Calculated properties

DFT-r2SCAN run on ordered Ni3Ga0.75Al0.25 (P4/mmm, tetragonal) finished: μ_0M_s = 0.25 T, electron spin polarisation at εF = -59 %
r2SCAN+rVV10 run on AgNpBr6 (C2/m, monoclinic) finished: μ_0M_s = 0.093 T
DFT-r2SCAN run on Ni5IrPt6 (Immm, orthorhombic) finished: μ_0M_s = 0.52 T, electron spin polarisation at εF = -39 %
DFT-r2SCAN run on barium hexafluoroiridate(IV) (R-3, rhombohedral) finished: μ_0M_s = 0.089 T